Computed values

2H-MoSe<sub>2</sub>, Li<sub>i</sub>
functional: DD-RSH-CAM
remark: a lower state may be missing; this method missed its lab check
max. stable charge state q: 1 e
lowest value of q among the stable charge states: 0.00 e

YAl<sub>3</sub>N<sub>4</sub> (Cm), Ce<sub>Al</sub>, chemically ordered alloy, 2a site, 4 N neighbors, mean bond length 1.96 Å
functional: r2SCAN with HSE06 band edges
remark: not checked against measurements
max. stable charge state q: 1 e

C-type Sc<sub>2</sub>O<sub>3</sub>, Be<sub>Sc</sub>, Wyckoff position 24d, coordinated by 6 O at an average distance of 2.12 Å
functional: DD-RSH-CAM
remark: a further charge may be stable; this method missed its lab check
max. stable charge state q: 3 e
lowest value of q among the stable charge states: -1 e

luzonite Ga<sub>3</sub>AlAs<sub>4</sub>, Re<sub>Al</sub>, ordered alloy
functional: HSE06
max. stable charge state q: 1 e

galena (PbS), Br<sub>S</sub>
functional: DD-RSH-CAM
remark: a further charge may be stable; this method missed its lab check
max. stable charge state q: 1 e
lowest value of q among the stable charge states: 0.00 e

Al<sub>8</sub>SbAs<sub>7</sub> (F-43m), Sn<sub>Al</sub>, ordered alloy, 16e site, CN = 4 (As), mean bond 2.48 Å
functional: DD-RSH-CAM
remark: a further charge may be stable; this method missed its lab check
max. stable charge state q: 1 e
lowest value of q among the stable charge states: 0.00 e

Mg<sub>3</sub>CdTe<sub>4</sub> (P-43m), Ru<sub>Mg</sub>, ordered alloy
functional: HSE06
max. stable charge state q: 2 e
lowest value of q among the stable charge states: -1 e

MgZn<sub>7</sub>Se<sub>8</sub> (F-43m), Ag<sub>i</sub>, ordered alloy
functional: DD-RSH-CAM
remark: a lower state may be missing; this method missed its lab check
max. stable charge state q: 1 e
lowest value of q among the stable charge states: 0.00 e

InAlP<sub>2</sub> (P-4m2), Cr<sub>Al</sub>
functional: HSE06
remark: this method missed its lab check
max. stable charge state q: 1 e

2H-MoTe2 (P63/mmc), interstitial H
functional: r2SCAN+rVV10 with HSE06 band edges
max. stable charge state q: 1 e
lowest value of q among the stable charge states: 0.00 e

Sb on S's site in free-standing monolayer 1T-ZrS2
functional: dielectric-dependent range-separated hybrid r2SCAN
remark: a further charge may be stable
upper limit of the stable charge-state range: 2 e
smallest stable q (signed): -1 e

Ga<sub>7</sub>AlAs<sub>8</sub> (F-43m), Sn<sub>Al</sub>, ordered alloy
functional: DD-RSH-CAM
remark: this method missed its lab check
max. stable charge state q: 1 e
lowest value of q among the stable charge states: 0.00 e

HfZrO<sub>4</sub> (Cmmm), Be<sub>Zr</sub>
functional: r2SCAN with HSE06 band edges
max. stable charge state q: 3 e
lowest value of q among the stable charge states: -2 e

Ge<sub>4</sub>SeS<sub>3</sub> (P-1), Cl<sub>S</sub>, ordered compound, not a random alloy, Wyckoff site 2i, 3 × Ge at d<sub>avg</sub> = 2.44 Å
functional: DD-RSH-CAM
remark: this method missed its lab check
max. stable charge state q: 1 e
lowest value of q among the stable charge states: -1 e

Al7BN8 (Cm), Ni on Al's site, an ordered alloy, on the 4b site with 4 N neighbours at a mean 1.90 Å
functional: HSE06
remark: a charge may not be stable; this method missed its lab check
max. stable charge state q: 3 e

ZrO2 (P42/nmc), Ce on Zr's site
functional: r2SCAN with HSE06 band edges
remark: a further charge may be stable; not checked against measurements
max. stable charge state q: 0.00 e

Ga3AlP4 (P-43m), Sn on Al's site, an ordered alloy
functional: DD-RSH-CAM
remark: a further charge may be stable; this method missed its lab check
max. stable charge state q: 1 e
lowest value of q among the stable charge states: 0.00 e

GaAl3P4 (P-43m), Nb on Ga's site, an ordered alloy
functional: r2SCAN with HSE06 band edges
max. stable charge state q: 2 e
lowest value of q among the stable charge states: 0.00 e

InAl<sub>3</sub>As<sub>4</sub> (P-43m), H<sub>As</sub>, ordered alloy
functional: DD-RSH-CAM
max. stable charge state q: 2 e
lowest value of q among the stable charge states: -2 e

MgZnO<sub>2</sub> (Pmc2<sub>1</sub>), H<sub>O</sub>, ordered alloy, Wyckoff position 2a, neighbors: 2 Mg + 2 Zn, mean distance 1.98 Å
functional: HSE06
remark: this method missed its lab check
max. stable charge state q: 1 e
lowest value of q among the stable charge states: 0.00 e